Computed values

Calculations on Y<sub>3</sub>Sc<sub>2</sub>InN<sub>6</sub> in P3m1 with DFT-r2SCAN (remark: without LO-TO splitting) yield a top optical phonon of 609 cm-1.

With MACE-MPA-0 (machine-learned potential), we obtain for Ru<sub>4</sub>NiPdAl<sub>4</sub> in Amm2 (-1.5% uniaxial strain along [001], other dimensions held) (remark: without LO-TO splitting) a top optical phonon of 319 cm-1.

Calculations on HfZrSe2Te2 in P3m1 with rVV10 (remark: without LO-TO splitting) yield a top optical phonon of 228 cm-1.

Calculations on ordered Cd<sub>0.375</sub>Hg<sub>0.25</sub>Zn<sub>0.375</sub>S in P3m1 (-2% biaxial strain in the (0001) plane) with DFT-HSE06 (remark: without LO-TO splitting) yield a top optical phonon of 342 cm-1.

Calculations on LaInO<sub>3</sub> in P6<sub>3</sub>/mmc with DFT-PBEsol (remark: without LO-TO splitting) yield a top optical phonon of 619 cm-1.

Calculations on Lu<sub>2</sub>AsBi in R-3m (-1.2% biaxial strain in the (0001) plane) with DFT-HSE06 (remark: without LO-TO splitting) yield a top optical phonon of 171 cm-1.

Calculations on MgSnO<sub>3</sub> in P2<sub>1</sub>/m (-2.4% uniaxial strain along [010], other dimensions held) with DFT-PBEsol (remark: without LO-TO splitting) yield a top optical phonon of 714 cm-1.

Calculations on MgZn2O3 in I-4m2 (at 8 GPa) with DFT-PBEsol (remark: without LO-TO splitting) yield a top optical phonon of 614 cm-1.